Calculated properties

Task: estimate the r²SCAN result for interstitial-type Na defect near the boundary of non-crystalline SiO2 on non-crystalline InGaZnO4 (1.7 Å into the amorphous SiO2 from interface 2, bonded to 5 O at charge +1) (remark: one site in one model; shallow levels aren't counted).
Answer: stable charge across the gap of amorphous InGaZnO4 1 e